First-principles data

compound  space group  system  functional  shortest C-Ir distance [Å]
Ir (iridium)  Fm-3m, No. 225  substitutional-interstitial Cu-C pair (Cu on the Ir site), 108-site supercell, 2.04 Å apart, sharing 4 host neighbours, C beside 5 Ir  r²SCAN  2.02